Calculated properties

H:Si(001)-2×1, band of the twist of BH2 bonded to Ge and Si (mixed with the Ge-B stretch of BH2 bonded to Ge and Si; the lower in wavenumber of 2 such; one mode per cell) at the reacting site after the step BH3(g) + H* → BH2* + H2(g) (at a surface Ge atom next to Si), cell covering 2.4 square nanometres
functional: r²SCAN+rVV10
remark: the product may have lower forms
weight of the assigned motion in the band: 43 %